First-principles data

Task: estimate the r2SCAN+rVV10 result for a C atom (in C10H9Ru; bonded to H, 2 C and Ru; one of 9 alike) of the adsorbed product of the step RuCp2 → C10H9Ru* + H* (RuCp2 dissociates at a C-H bond of a ring) on clean Pt(111) surface (θ = 0.94 nm⁻²) (remark: the program warned about the relaxation's electronic state; the product may have lower forms).
Answer: interatomic distance between bonded C and H atoms 1.08 angstrom, C-C bond length (min) 1.41 angstrom, max. C-C bond distance 1.43 angstrom, interatomic distance between bonded C and Ru atoms 2.21 angstrom and height relative to the topmost heavy atom of the surface before adsorption 4.2 angstrom

Q: What does r2SCAN+rVV10 give for a C atom (bonded to 2 H and 2 C) of intact adsorbed Si(nPr)Cl3 on clean Ru(0001) surface (θ = 0.99 nm⁻²) (remark: at best metastable, as a reacted form is lower)?
A: The interatomic distance between bonded C and H atoms is 1.10 angstrom, the C-C bond length (min) is 1.52 angstrom, the max. C-C bond distance is 1.53 angstrom and the height relative to the topmost heavy atom of the surface before adsorption is 3.6 angstrom.

Q: What does r2SCAN+rVV10 give for a C atom (in C2H5; bonded to 3 H and C) of reacted ZnEt2 (split into C2H5Zn (on As) and C2H5 (on Ga)) on bare GaAs(110) (coverage 0.74 per nm²) (remark: other products may be lower)?
A: The interatomic distance between bonded C and H atoms is 1.09 angstrom, the length of the C–C bond is 1.52 angstrom and the height relative to the topmost heavy atom of the surface before adsorption is 2.8 angstrom.

Q: What does r2SCAN+rVV10 give for a C atom (bonded to 3 H and C; one of 4 alike) of intact adsorbed Si(OEt)4 on clean Ir(111) surface (θ = 0.98 nm⁻²)?
A: The interatomic distance between bonded C and H atoms is 1.09 angstrom, the length of the C–C bond is 1.51 angstrom and the height relative to the topmost heavy atom of the surface before adsorption is 3.5 angstrom.

Task: estimate the r2SCAN+rVV10 result for a C atom (in a molecule with no bond to the surface; bonded to 3 H and C; one of 3 alike) of intact adsorbed NEt3 on amorphous SiO₂ with 4.1 OH groups/nm² (θ = 0.69 nm⁻²) (remark: one small patch, and a learned potential made the glass; the surface is metastable, as it has a lower form; at best metastable, as a reacted form is lower).
Answer: interatomic distance between bonded C and H atoms 1.09 angstrom, length of the C–C bond 1.52 angstrom and height relative to the topmost heavy atom of the surface before adsorption 1.6 angstrom

Task: estimate the r2SCAN+rVV10 result for a C atom (in C6H16HfN2; bonded to 3 H and C; C-C 1.53 Å) of the adsorbed product of the step O-H* + O-Hf(NEtMe)3* → (O)2Hf(NEtMe)2* + HNEtMe (earlier: Hf(NEtMe)4 binds at O-H and loses NEtMe as HNEtMe) on hydroxylated m-HfO₂(1̄11) with terminal and bridging OH coverages of 2.3 and 2.3 nm⁻² (θ = 0.76 nm⁻²) (remark: the product may have lower forms).
Answer: interatomic distance between bonded C and H atoms 1.09 angstrom and height relative to the topmost heavy atom of the surface before adsorption 2.8 angstrom

Task: estimate the r2SCAN+rVV10 result for a C atom (in C12H30HfN3; bonded to 3 H and C; one of 6 alike) of the adsorbed product of the step Si-H* + Hf(NEt2)4 → Si-Hf(NEt2)3* + HNEt2 on 2×1-reconstructed Si(100) slab with both atoms of every dimer singly H-terminated (θ = 0.85 nm⁻²) (remark: the product may have lower forms).
Answer: interatomic distance between bonded C and H atoms 1.09 angstrom, length of the C–C bond 1.52 angstrom and height relative to the topmost heavy atom of the surface before adsorption 4.4 angstrom

Q: What does r2SCAN+rVV10 give for a C atom (bonded to H and 2 C; one of 3 alike) of intact adsorbed pyridine on hydroxylated monoclinic ZrO₂(1̄11) surface (4.5 bridging OH/nm²) (θ = 0.75 nm⁻²)?
A: The interatomic distance between bonded C and H atoms is 1.08 angstrom, the C-C bond length (min) is 1.38 angstrom, the max. C-C bond distance is 1.39 angstrom and the height relative to the topmost heavy atom of the surface before adsorption is 3.0 angstrom.

Q: What does r2SCAN+rVV10 give for a C atom (bonded to H and 2 C) of intact adsorbed hexafluoroacetylacetone (enol) on β-Si3N4(0001) with 6.0 NH2 and 6.0 NH per nm² (coverage 0.67 per nm²) (remark: at best metastable, as a reacted form is lower)?
A: The interatomic distance between bonded C and H atoms is 1.08 angstrom, the C-C bond length (min) is 1.37 angstrom, the max. C-C bond distance is 1.49 angstrom and the height relative to the topmost heavy atom of the surface before adsorption is 1.9 angstrom.

Q: What does r2SCAN+rVV10 give for a C atom (bonded to H, 2 C and Ru, and to Mo of the surface; C-C 1.42 to 1.51 Å, C-Ru 2.23 Å, C-surface Mo 2.19 Å) of intact adsorbed (benzene)(1,3-cyclohexadiene)ruthenium on clean Mo(110) surface (θ = 0.89 nm⁻²) (remark: partly dissociated, with a bond stretched by over 18%)?
A: The interatomic distance between bonded C and H atoms is 1.16 angstrom and the height relative to the topmost heavy atom of the surface before adsorption is 2.3 angstrom.

Q: What does r2SCAN+rVV10 give for a C atom (in CH3AlCl; bonded to 3 H and Al) of reacted AlMe2Cl (split into CH3AlCl (on Co and Si) and CH3 (on Si)) on uncovered (111) face of CoSi₂ with a terminal silicon–cobalt–silicon trilayer (θ = 0.91 nm⁻²) (remark: other products may be lower)?
A: The interatomic distance between bonded C and H atoms is 1.09 angstrom, the interatomic distance between bonded C and Al atoms is 1.94 angstrom and the height relative to the topmost heavy atom of the surface before adsorption is 3.4 angstrom.

Task: estimate the r2SCAN+rVV10 result for a C atom (bonded to H and 2 C, and to Al of the surface) of intact adsorbed benzene on bare (0001) surface of α-Al₂O₃ (θ = 0.73 nm⁻²).
Answer: interatomic distance between bonded C and H atoms 1.09 angstrom, length of the C–C bond 1.40 angstrom, C(adsorbate)-Al(surface) bond distance 2.28 angstrom and height relative to the topmost heavy atom of the surface before adsorption 2.6 angstrom

Q: What does r2SCAN+rVV10 give for a C atom (bonded to H and 2 C; the 2nd highest in binding energy of 3 such; one of 2 alike) of gaseous phenol (free gas-phase molecule)?
A: The interatomic distance between bonded C and H atoms is 1.08 angstrom and the length of the C–C bond is 1.39 angstrom.

Task: estimate the r2SCAN+rVV10 result for a C atom (bonded to 2 H, O and C) of intact adsorbed EtOH on hydroxyl-covered wurtzite-type ZnO(0001) bearing 5.6 bridge-bonded OH groups per square nanometer (θ = 0.92 nm⁻²) (remark: the slab has an unscreened polarization field; at best metastable, as a reacted form is lower; a bond of the surface opens).
Answer: interatomic distance between bonded C and H atoms 1.10 angstrom, interatomic distance between bonded C and O atoms 1.43 angstrom, length of the C–C bond 1.51 angstrom and height relative to the topmost heavy atom of the surface before adsorption 1.5 angstrom

Task: estimate the r2SCAN+rVV10 result for a C atom (bonded to H and 2 C, and to Cu of the surface; one of 4 alike) of intact adsorbed CpH on clean Cu(111) surface (θ = 1.14 nm⁻²).
Answer: interatomic distance between bonded C and H atoms 1.08 angstrom, C-C bond length (min) 1.40 angstrom, max. C-C bond distance 1.51 angstrom, C(adsorbate)-Cu(surface) bond distance 2.20 angstrom and height relative to the topmost heavy atom of the surface before adsorption 2.3 angstrom

Q: What does r2SCAN+rVV10 give for a C atom (bonded to 2 H and C, and to Ga of the surface) of intact adsorbed (3-dimethylaminopropyl)dimethylindium on pristine am-InGaZnO₄ surface (θ = 0.86 nm⁻²) (remark: one small patch, and a learned potential made the glass; partly dissociated, with a bond stretched by over 18%; at best metastable, as a reacted form is lower)?
A: The interatomic distance between bonded C and H atoms is 1.10 angstrom, the length of the C–C bond is 1.53 angstrom, the C(adsorbate)-Ga(surface) bond distance is 2.00 angstrom and the height relative to the topmost heavy atom of the surface before adsorption is -0.4 angstrom.

Q: What does r2SCAN+rVV10 give for a C atom (bonded to 3 H and O) of intact adsorbed MeOH on distorted form of the adsorbate-free c-TaN(100) surface (θ = 0.65 nm⁻²) (remark: the thin slab distorts; the surface is metastable, as it has a lower form)?
A: The interatomic distance between bonded C and H atoms is 1.09 angstrom, the interatomic distance between bonded C and O atoms is 1.44 angstrom and the height relative to the topmost heavy atom of the surface before adsorption is 2.4 angstrom.

Task: estimate the r2SCAN+rVV10 result for a C atom (in C3H7O; bonded to H, O and 2 C) of reacted iPrOH (split into C3H7O (on Al) and H (on N)) on clean AlN(101̄0) (θ = 1.08 nm⁻²) (remark: other products may be lower).
Answer: interatomic distance between bonded C and H atoms 1.10 angstrom, interatomic distance between bonded C and O atoms 1.40 angstrom, C-C bond length (min) 1.52 angstrom, max. C-C bond distance 1.54 angstrom and height relative to the topmost heavy atom of the surface before adsorption 2.6 angstrom

Task: estimate the RPBE at r2SCAN's lattice result for a Cᵢ-Hᵢ pair in 4H-silicon carbide (4H polytype, -1 charge state, C1 symmetry) (remark: further local modes may be missing).
Answer: length of the defect's C-H bond 1.100 angstrom

Q: What does r2SCAN+rVV10 give for a C atom (bonded to H, 2 C and Co, and to Ti of the surface; C-C 1.45 Å, C-Co 2.00 Å, C-surface Ti 2.45 Å) of intact adsorbed CoCp2 on bare (001) surface of C54-TiSi₂ (θ = 0.64 nm⁻²) (remark: the thin slab distorts; the surface is metastable, as it has a lower form; partly dissociated, with a bond stretched by over 18%)?
A: The interatomic distance between bonded C and H atoms is 1.11 angstrom and the height relative to the topmost heavy atom of the surface before adsorption is 2.4 angstrom.

Q: What does r2SCAN+rVV10 give for a C atom (in C4H10Al; bonded to 2 H, C and Al; one of 2 alike) of reacted AlEt3 (split into C4H10Al (on Ge) and C2H5 (on Si)) on Si₀.₅Ge₀.₅(100)-(2×1) with the dangling bond of every dimer atom saturated by one H (θ = 0.82 nm⁻²) (remark: one random arrangement of the alloy; other products may be lower)?
A: The interatomic distance between bonded C and H atoms is 1.10 angstrom, the length of the C–C bond is 1.54 angstrom, the interatomic distance between bonded C and Al atoms is 1.97 angstrom and the height relative to the topmost heavy atom of the surface before adsorption is 3.5 angstrom.

Task: estimate the r2SCAN+rVV10 result for a C atom (bonded to H, N and C; one of 2 alike) of gaseous 1,4-di-tert-butyl-1,4-diazabutadiene (tBu-dad) (free gas-phase molecule).
Answer: interatomic distance between bonded C and H atoms 1.10 angstrom, interatomic distance between bonded C and N atoms 1.27 angstrom and length of the C–C bond 1.46 angstrom

Q: What does r2SCAN+rVV10 give for a C atom (bonded to 3 H and Ga; one of 2 alike) of gaseous isopropoxodimethylgallium (GaMe2(OiPr)) (free gas-phase molecule)?
A: The interatomic distance between bonded C and H atoms is 1.09 angstrom and the interatomic distance between bonded C and Ga atoms is 1.94 angstrom.

Task: estimate the r2SCAN+rVV10 result for a C atom (bonded to H, N and 2 C; one of 4 alike) of gaseous bis(N,N'-diisopropylacetamidinato)magnesium (Mg(iPr-amd)2) (free gas-phase molecule).
Answer: interatomic distance between bonded C and H atoms 1.10 angstrom, interatomic distance between bonded C and N atoms 1.45 angstrom, C-C bond length (min) 1.52 angstrom and max. C-C bond distance 1.53 angstrom